Calculated properties

At the r2SCAN level, Ta₆Cr₅Fe [Immm, no. 71] shows a shortest Ta–Cr bond length of 2.66 Å and a shortest Ta–Fe bond length of 2.66 Å.

According to r2SCAN+rVV10, NaHIBr [Cm, no. 8] has a m_e* of 0.42 m_0.

According to r2SCAN, LuFe₄Ge₂ [P4₂/mnm, no. 136] has a J_s of 1.11 T and a DOS spin polarization at E_F of -32 %.

At the r2SCAN+rVV10 level, HgH₂SeBr₂ [Cmc2₁, no. 36] shows an average volume of mercury atoms by Bader partitioning of 23.1 Å3, an average volume of hydrogen atoms by Bader partitioning of 6.0 Å3, an average volume of selenium atoms by Bader partitioning of 27.9 Å3 and an average volume of bromine atoms by Bader partitioning of 35.3 Å3.

At the r2SCAN level, Y3Au4Ga7 [C2/m] shows a width of the photon-energy range with hyperbolic dispersion of 0.00 eV and an avg. Im ε_inter for λ from 800 to 2500 nm of 52.

According to r2SCAN, La₂Pd₃AlGe₄ [P4̄m2, no. 115] has an interband contribution to ε_2 at 3 eV of 14 and an interband contribution to ε_2 at 5 eV of 8.1.

According to r2SCAN, Ba₂Cu₃Si₅ [Ibam, no. 72] has a C_abs/V of a small sphere in water (400–700 nm) of 14 μm²/μm³ and a C_abs/V of a small sphere in water (700–1350 nm) of 6.6 μm²/μm³.

According to r2SCAN, Mg₅Ag₂ [Ibam, no. 72] has an interband contribution to ε_2 at 3 eV of 4.5 and an interband contribution to ε_2 at 5 eV of 1.0.

At the r2SCAN+rVV10 level, BaPtBi₃ [Pmn2₁, no. 31] shows a per-atom electron population of the occupied Bi(6p) states of 3.5 and a barycentre of the filled part of the Bi 6p band referenced to the Fermi energy of -2.85 eV.

According to r2SCAN, Ti₉GaAl₂ [P4/mmm, no. 123] has a L* value of 80, an a* value of -2, a b* of 2 and a CIELAB chroma of 2.

According to r2SCAN, Ti₄CN₂ [Cmcm, no. 63] has a per-atom electron population of the occupied Ti(3d) states of 2.7, a barycentre of the filled part of the Ti 3d band referenced to the Fermi energy of -2.92 eV, a per-atom electron population of the occupied C(2p) states of 3.4, a barycentre of the filled part of the C 2p band referenced to the Fermi energy of -3.73 eV, a per-atom electron population of the occupied N(2p) states of 4.1 and a barycentre of the filled part of the N 2p band referenced to the Fermi energy of -5.53 eV.

At the r2SCAN level, Hf₂Pd₂Au₂InAl [P4̄m2, no. 115] shows a real permittivity ε′ at 633 nm of -2.7 and an imaginary part of the relative permittivity at 633 nm of 13.